Simulation summary

r2SCAN run on ZrInCl4F (C2/m) finished: magnetic moment = 0.00 μB per atom
r²SCAN+D4 run on ordered LiI0.5Br0.5 (R-3m) finished: magnetic moment = 0.00 μB per atom
r²SCAN+D4 run on NbS2Cl2 (C2/m) finished: magnetic moment = 0.00 μB per atom
r2SCAN run on Pb2Tl4TmNa (I4/mmm) (remark: 4f moments left out) finished: magnetic moment = 0.00 μB per atom
r²SCAN+rVV10 run on PbICl (R-3m) finished: magnetic moment = 0.00 μB per atom
r²SCAN+rVV10 run on SiTeSe (Cc) finished: magnetic moment = 0.00 μB per atom
r2SCAN run on Ag3SeO4Cl (P-43m) finished: magnetic moment = 0.00 μB per atom
HSE06+D3 run on LiGaSe2 (I4/mcm) finished: magnetic moment = 0.00 μB per atom
r2SCAN run on PtBaP (P-6m2) finished: magnetic moment = 0.00 μB per atom
HSE06+D3 run on CdS (P3m1) finished: magnetic moment = 0.00 μB per atom
r²SCAN+rVV10 run on SnNaBr3 (R3c) finished: magnetic moment = 0.00 μB per atom
HSE06+D3 run on HgAgNO3 (P-6m2) finished: magnetic moment = 0.00 μB per atom